DFT results

HSE06 on r2SCAN geometries run on low-density amorphous InGaZnO4 (5.24 g/cm³), Ga atom (bonded to 4 O at 1.81 to 1.90 Å) (the lower in coupling of 2 such), pristine structure from quench run 4 (remark: such values missed their lab check; a learned potential made the glass) finished: quadrupole coupling C_Q of ⁷¹Ga = 19.0 MHz
r2SCAN run on amorphous In-Ga-Zn oxide (In:Ga:Zn = 2:1:1), Ga atom (neighbours O at 1.88, 1.92, 1.97 and 1.98 Å; H at 1.78 Å; nearest metal Zn at 3.04 Å; 1.78 Å from the defect) at interstitial H (charge -1; as H on metal; nearest metals Ga at 1.8 Å, In at 2.0 Å, Zn at 2.5 Å, In at 3.1 Å and Ga at 3.2 Å) (remark: such values missed their lab check; a learned potential made the glass; usually not the lowest form at this charge; the sign means little, as η is near 1) finished: quadrupole coupling C_Q of ⁷¹Ga = 2.6 MHz, field-gradient asymmetry η = 0.98
HSE06 on r2SCAN geometries run on amorphous oxide with a metal composition of In:Ga:Zn = 1:1:2, Ga atom (bonded to 4 O; 3.30 Å from the defect) at interstitial H (charge -1; as a hydroxyl; nearest metals Zn at 2.5 Å, In at 2.6 Å, Zn at 2.6 Å, Zn at 2.9 Å and Zn at 3.0 Å) (remark: such values missed their lab check; a learned potential made the glass; it may ionize in a larger cell; metals trap two of the electrons, and in HSE06 such forms are almost never as stable as charge +1; includes a lasting rearrangement of the glass) finished: quadrupole coupling C_Q of ⁷¹Ga = 9.0 MHz
HSE06 on r2SCAN geometries run on amorphous Ga-Zn oxide (Ga:Zn = 5:1), Ga atom (bonded to 4 O; 3.95 Å from the defect) at an O vacancy holding one H (charge +1; as H on metal; the missing O was bonded to 3 Ga; nearest metals Ga at 2.0 Å, Ga at 2.4 Å, Ga at 2.5 Å, Ga at 3.1 Å and Zn at 3.5 Å) (remark: such values missed their lab check; a learned potential made the glass) finished: quadrupole coupling C_Q of ⁷¹Ga = 16.1 MHz
LAK on r2SCAN geometries run on amorphous Ga-Zn oxide (Ga:Zn = 1:1), Ga atom (bonded to 4 O; 3.82 Å from the defect) at an O vacancy holding one H (charge -1; as H on metal; the missing O was bonded to 2 Ga and 2 Zn; nearest metals Zn at 1.9 Å, Ga at 2.1 Å, Ga at 2.1 Å, Zn at 2.2 Å and Zn at 3.2 Å) (remark: such values missed their lab check; a learned potential made the glass; metals trap two of the electrons, and in HSE06 such forms are almost never as stable as charge +1) finished: quadrupole coupling C_Q of ⁷¹Ga = 6.5 MHz
HSE06 on r2SCAN geometries run on amorphous In-Ga-Zn oxide (In:Ga:Zn = 5:1:3), Ga atom (bonded to 4 O; 3.54 Å from the defect) at interstitial H (charge +1; as a hydroxyl; nearest metals Zn at 2.4 Å, In at 2.5 Å, In at 2.8 Å, In at 3.0 Å and In at 3.1 Å) (remark: such values missed their lab check; a learned potential made the glass; the sign means little, as η is near 1) finished: quadrupole coupling C_Q of ⁷¹Ga = 18.7 MHz
HSE06 on r2SCAN geometries run on amorphous oxide with a metal composition of In:Ga:Zn = 1:2:1, Ga atom (neighbours O at 1.82, 1.82, 1.85 and 1.90 Å; nearest metal Zn at 2.70 Å; 3.07 Å from the defect) at interstitial H (charge +1; as a hydroxyl; nearest metals Zn at 2.4 Å, Zn at 2.5 Å, Zn at 2.7 Å, Ga at 3.1 Å and Ga at 3.1 Å) (remark: such values missed their lab check; a learned potential made the glass) finished: quadrupole coupling C_Q of ⁷¹Ga = -19.7 MHz, field-gradient asymmetry η = 0.24
LAK on r2SCAN geometries run on amorphous ternary oxide containing gallium and zinc in a mole ratio of 2 to 1, Ga atom (bonded to 4 O; 3.72 Å from the defect) at an O vacancy (charge 0; the missing O was bonded to 1 Ga and 2 Zn; nearest metals Zn at 1.3 Å, Ga at 1.8 Å, Zn at 2.8 Å, Ga at 3.0 Å and Zn at 3.1 Å) (remark: such values missed their lab check; a learned potential made the glass; includes a lasting rearrangement of the glass) finished: quadrupole coupling C_Q of ⁷¹Ga = 21.2 MHz